{"compound": "Pb6STe5 (10-10)", "space_group": "P-3m1", "system": "slab thickness = 3.9 Å", "method": "HISS+SOC", "EA [eV]": 4.31}
{"compound": "PtSSe", "space_group": "R-3m", "system": "ultrathin sheet, 2 layers thick", "method": "HSE06+D3", "EA [eV]": 4.73}